crystal; case; functional; remark; 200 eV total electron ionisation (EI) cross-section [Å²]; 500 eV total electron ionisation (EI) cross-section [Å²]; 1000 eV total electron ionisation (EI) cross-section [Å²]
gaseous CF3SO3H; name: trifluoromethanesulfonic acid; binary-encounter-Bethe (BEB) theory on G0W0 levels//ωB97X-D3(BJ); not checked against measurements; 10.7; 6.94; 4.39
gaseous HNO3; name: nitric acid; binary-encounter-Bethe (BEB) theory on G0W0 levels//ωB97X-D3(BJ); not checked against measurements; 5.59; 3.58; 2.25
gaseous C6F14; name: perfluorohexane; binary-encounter-Bethe (BEB) theory on G0W0 levels//ωB97X-D3(BJ); not checked against measurements; 22.5; 15.2; 9.75
gaseous ZrF3(OH); name: trifluoro(hydroxo)zirconium; binary-encounter-Bethe (BEB) theory on G0W0 levels//ωB97X-D3(BJ); not checked against measurements; 8.43; 5.50; 3.48
gaseous SnF4(PH3); name: tetrafluoro(phosphine)tin; binary-encounter-Bethe (BEB) theory on G0W0 levels//ωB97X-D3(BJ); not checked against measurements; 10.3; 6.53; 4.08
gaseous CrF4; name: chromium tetrafluoride; binary-encounter-Bethe (BEB) theory on G0W0 levels//ωB97X-D3(BJ); not checked against measurements; 7.35; 5.01; 3.23